A phosphorus-for-sulfur substitution (PS) (site 2 of 3) in tetragonal ordered Mg0.2Hg0.8S [I-4m2, tetragonal] (10% P) was studied in HSE06 (remark: doubtful), where its total magnetic moment per cell equals 0.000 μ_B and its highest spin magnetic moment among all atomic sites equals 0.000 μ_B. Within mBJ, a copper-for-zinc substitution (CuZn) in orthorhombic ZnF2 [Pbcn, orthorhombic] (25% Cu) is found to have a total magnetic moment per cell of 1 μ_B and a highest spin magnetic moment among all atomic sites of 0.888 μ_B. Within optB86b-vdW, a neutral missing germanium atom (VGe) in cubic Ge3N4 [I-43d, cubic] (28-atom cell) is found to have a total magnetic moment per cell of 4.001 μ_B and a highest spin magnetic moment among all atomic sites of 0.480 μ_B. A neutral missing zinc atom (VZn) in rhombohedral ZnSiCl6 [R-3, rhombohedral] (32-atom cell) was studied in LDA, where its total magnetic moment per cell equals 1.979 μ_B and its highest spin magnetic moment among all atomic sites equals 0.149 μ_B. An indium-for-silicon substitution (InSi) (site 2 of 2) in tetragonal ordered Si2.5Ge0.5N4 [I-4, tetragonal] (10% In) was studied in GGA-PBEsol, where its total magnetic moment per cell equals 1 μ_B and its highest spin magnetic moment among all atomic sites equals 0.076 μ_B. A neutral zinc self-interstitial (Zn_i) in tetragonal Zn6STe5 [P-4m2, tetragonal] (24-atom cell) was studied in r²SCAN, where its total magnetic moment per cell equals 0.000 μ_B and its highest spin magnetic moment among all atomic sites equals 0.000 μ_B. Pb substituting for Al (next to 4 As) in Al4PAs3 [Pmm2] (6.25% Pb) was studied in GGA-PBEsol (remark: doubtful: the moment doesn't fit the electron count, so bands are partly filled on this k-mesh), where its total magnetic moment per cell equals 0.824 μ_B and its highest spin magnetic moment among all atomic sites equals 0.088 μ_B. Within LDA, a neutral molybdenum-on-tellurium antisite defect (MoTe) in trigonal ordered MoS1.5Te0.5 [P3m1, trigonal] (24-atom cell) is found to have a total magnetic moment per cell of 1.959 μ_B and a highest spin magnetic moment among all atomic sites of 1.236 μ_B. Within GGA-PBEsol, a cobalt-for-gallium substitution (CoGa) (site 2 of 2) in defect chalcopyrite ZnGa2S4 (1 in 10) (remark: doubtful) is found to have a total magnetic moment per cell of 3.98 μ_B. Within PBE+D3(BJ), an iodine-for-selenium substitution (ISe) in rhombohedral ordered InSe0.5S0.5 [R3m, rhombohedral] (1 in 7) (remark: doubtful) is found to have a total magnetic moment per cell of 0.019 μ_B and a highest spin magnetic moment among all atomic sites of 0.001 μ_B. Within PBE+U, a chlorine-for-oxygen substitution (Cl_O) (site 5 of 5) in monoclinic NbVO5 [Cc, monoclinic] (1 in 20) is found to have a total magnetic moment per cell of 1 μ_B and a highest spin magnetic moment among all atomic sites of 0.946 μ_B. Within GGA-PBEsol, Zn substituting for B in LiBO2 [I-42d] (12.5% Zn) is found to have a total magnetic moment per cell of 1 μ_B and a highest spin magnetic moment among all atomic sites of 0.129 μ_B. A neutral missing gallium atom (VGa) in rhombohedral ordered In0.5Ga0.5N [R3m, rhombohedral] (28-atom cell) was studied in r²SCAN, where its total magnetic moment per cell equals 3 μ_B and its highest spin magnetic moment among all atomic sites equals 0.493 μ_B. A neutral niobium self-interstitial (Nb_i) in monoclinic LiAgTaNbO6 [C2, monoclinic] (30-atom cell) was studied in LAK, where its total magnetic moment per cell equals 1 μ_B and its highest spin magnetic moment among all atomic sites equals 0.646 μ_B. Ru substituting for Nb in MnNbO4 [Cmmm] (1 in 6) was studied in GGA-PBEsol (remark: doubtful), where its total magnetic moment per cell equals 0.059 μ_B and its highest spin magnetic moment among all atomic sites equals 2.801 μ_B. A titanium-for-aluminum substitution (TiAl) in hexagonal AlBNP [P-6m2, hexagonal] (under +1.5% of biaxial strain in the (0001) plane (on the ordered crystal's own axes), 25% Ti) was studied in HSEsol (remark: doubtful), where its total magnetic moment per cell equals 0.222 μ_B and its highest spin magnetic moment among all atomic sites equals 0.034 μ_B.